First-principles data

When the (110) surface plane of potassium hexabromoosmate (K2OsBr6) (C2/m) (11.7-Å-thick slab) is calculated with PET-OMat-S (machine-learned potential), the surface energy σ is 0.0 J/m2. When the (100) surface of InAl2NP2 (I-4m2) (5.6 Å film) is calculated with HISS (remark: doubtful: it includes the strain energy of another functional's geometry), the surface energy σ is 1.0 J/m2. We ran LDA on In2Ti5 (C2/m) and found that its average DOS within approximately ±0.4 eV of the Fermi level is 1.193 states/eV per atom. We ran LDA on a free-standing 2D crystal of Si2Te (Cmcm) (number of layers: 1) and found that its workfunction is 4.2 eV.